ThCd2Sn in P4/mmm / r2SCAN / reflectivity (450 nm) 57 % / reflectivity (550 nm) 60 % / reflectivity (633 nm) 66 % / reflectivity (650 nm) 67 %
SrCuInSe3 in P21/m / r²SCAN+rVV10 / linear pressure coefficient of E_g 94.0 meV/GPa / computed band gap volume deformation potential -4.75 eV / computed dE_g^dir/d ln V -4.72 eV / bulk modulus (K) 50.5 GPa
Mg2InSn3 in Cmmm / r2SCAN / reflectivity (450 nm) 79 % / reflectivity (550 nm) 78 % / reflectivity (633 nm) 83 % / reflectivity (650 nm) 83 %
CsYbI3 in Pnma / r²SCAN+rVV10 shifted to the HSE06 gap / E_onset (direct absorption, α = 1/μm) 3.54 eV / computed offset of the absorption onset above the band gap 0.03 eV / E_onset (direct absorption, α = 10/μm) 3.77 eV / optical absorption coefficient for vertical transitions at a wavelength of 589 nm 0.00 per μm / η_max of an ideal 0.5 μm thick solar cell (direct transitions only) 1.1 %
CeAgBr4 in P2/m / HSE06 / computed minimum direct band gap 3.60 eV
C16H39NaO6Si3 in R3 / r²SCAN+rVV10 / cell volume per atom 8.7 A^3/atom
YSc5P6 in C2/m / r2SCAN / average net Bader charge per Y atom 1.82 e / average net Bader charge per Sc atom 1.72 e / average net Bader charge per P atom -1.74 e
CaPdAg3 in P21/m / r2SCAN / perceptual lightness L* 81 / CIELAB a* 5 / colour coordinate b* 9 / C* (CIELAB color) 10